First-principles data

crystal & space group & system & method & result \\
\hline
orthorhombic SeTe (010) surface & #19 & 9.9 Å thick layer & r²SCAN & density of states within about 0.2 eV of the Fermi level 0.263 states/eV per atom \\
monoclinic F$_4$H$_4$O$_2$RbV & #15 & neutral $\mathrm{Va_{O}}$ center, simulation box of 24 atoms & HSE06 & calculated gap between filled and empty levels 3.220 eV; net spin moment of the cell 4 μB; largest spin moment on one atom 1.618 μB \\